formula & space group & system & theory & remark & result \\
\hline
wurtzite aluminum nitride & P6$_{3}$mc, No. 186 & complex of Ga substituting for Al and Ga substituting for Al, net charge 0 e & r2SCAN & such values missed their lab check & initial-state ΔBE(N 1s) vs. defect-free crystal (single atom at r = 1.2 Å from defect center) 0.37 eV; initial-state ΔBE(N 1s) vs. defect-free crystal (single atom at r = 2.1 Å from defect center) 0.19 eV; initial-state N 1s core-level shift (CLS) in binding energy vs. pristine bulk, mean over 2 atoms 2.5 Å from the defect centre 0.18 eV; initial-state N 1s core-level shift (CLS) in binding energy vs. pristine bulk, mean over 2 atoms 3.1 Å from the defect centre 0.16 eV; initial-state ΔBE(N 1s) vs. defect-free crystal (single atom at r = 3.3 Å from defect center) 0.18 eV; initial-state ΔBE(N 1s) vs. defect-free crystal (single atom at r = 4.4 Å from defect center) 0.02 eV \\
wurtzite GaN & P63mc & Re on Ga's site, charge 0 & r2SCAN & such values missed their lab check & initial-state N 1s core-level shift (CLS) in binding energy vs. pristine bulk, mean over 3 atoms 2.0 Å from the defect centre 0.20 eV; initial-state ΔBE(N 1s) vs. defect-free crystal (single atom at r = 2.1 Å from defect center) 0.14 eV; initial-state ΔBE(N 1s) vs. defect-free crystal (single atom at r = 3.0 Å from defect center) 0.23 eV \\